Calculated properties

- Zr4O (space group R-3), neutral Zr vacancy defect (14-fold site), 30-atom cell, Zr-rich: r2SCAN formation energy 2.94 eV
- Sn2Si9C (space group P3m1), neutral Si self-interstitial, 36-atom cell, from the pure elements: PET-MAD-S 1.6 (machine-learned potential) formation energy 2.47 eV